Computed values

r²SCAN, harmonic run on HoO3Ti in Pnma, element: O finished: one-dimensional root-mean-square displacement of oxygen at 298 K from r2SCAN = 0.075 Å